Simulation summary

CuNCO (Pm) by r2SCAN50 => calculated minimum direct energy gap 5.575 eV, median optical transition energy 9.277 eV
Zr4AsP3 (Pm-3m), on the lattice of Am4AsP3 by r2SCAN meta-GGA (remark: doubtful) => mean density of states in a window of roughly ±0.2 eV centred on EF 0.631 states/eV per atom
Co3Cu2AgIn2 (R3m) by BEEF-vdW (remark: doubtful: it includes the strain energy of another functional's geometry) => enthalpy of formation 0.26 eV/atom
TaMoS2Se2 (R3m) by SG4 => calculated energy gap 0.00 eV
MgNiSn2O6 (R3), spins ferromagnetic by r2SCAN meta-GGA => magnetization M 0.20 μB/atom
C18H19Br2FeN6O3S2 (Cc) by r2SCAN+rVV10 (remark: doubtful: the run may have ended in a false, metastable or unconverged electronic or spin state) => bulk modulus 13 GPa
Sr2LuNbO6 (C2/m) by GGA-PBEsol => static dielectric constant 39.6
Pb6SSe3Te2 (P3m1) by PET-OMAD-S (machine-learned potential) => lowest ω_opt(Γ) (< 0 if imaginary) 26.73 cm-1
SnSb2Se2Te2 (Imm2) by PET-MAD-S 1.6 (machine-learned potential) (remark: without LO-TO splitting) => top zone-centre optical mode 198 cm-1
Ce2FeNiN (P4/mmm) by r2SCAN meta-GGA => enthalpy of formation -0.46 eV/atom
Zr6Ge2N (P-31m), +1% biaxial strain in the (11-20) plane by GGA-PBEsol => mean density of states in a window of roughly ±0.2 eV centred on EF 0.815 states/eV per atom, elastic strain energy 1.489 meV/atom, direction-averaged in-plane stress σip (positive for tension) 1.210 GPa
trifluorophosphine sulfide (Pmn21) by HLE17 => hole eff. mass (directional harmonic avg.) 3.216 mₑ
Cu6Sn (R-3m) by PET-OMat-S (machine-learned potential) => enthalpy of formation 0.04 eV/atom
HfGaB4 (Immm) by MACE-MPA-0 (machine-learned potential) => bulk modulus 190 GPa
Rb2BaZn2S4 (C2/m) by GGA-PBEsol => Debye temperature ΘD from the average sound velocity 213.0 K
SrLi4Ge3 (P4/mmm) by optB88-vdW => mean density of states in a window of roughly ±0.2 eV centred on EF 0.461 states/eV per atom